First-principles data

With GW (G0W0 from HSE06), we obtain for Au2O6ScY in P2/m a calculated band gap of 2.4 eV.